- Al₂O₃ on In₃GaZn₂O₈ (both amorphous), added S atom (bonded to 4 Al at 2.33 to 2.45 Å; 0.4 Å into the amorphous Al2O3 from the interface) at an O vacancy with added S (charge 0; 0.4 Å into the amorphous Al2O3 from the interface) in a stack: HSE06 (remark: one small model of the interface; includes a wider rearrangement of the stack) q_IAO(S) in the ground state -0.42 e